DFT results

Calculations on the (110) facet of Fe₅Ta₄Sc (P4/mmm, no. 123) (8.6-Å-thick slab) with GGA-PBEsol yield a net magnetization of 0.01 μB per atom. Calculations on the (100) surface of HfZrNb2Sn2 (I4mm) (4.0 Å film) with GGA-PBEsol yield a γ_surf of 2.03 J/m^2.